compound; case; functional; remark; C_Q(¹⁷O) [MHz]
low-density non-crystalline InGaZnO4 (mass density 5.53 g/cm³); O atom (bonded to 3 In and 1 Zn at 2.04 to 2.28 Å), pristine, quenched model 4; HSE06 on r2SCAN geometries; "such values missed their lab check; a learned potential made the glass"; 3.64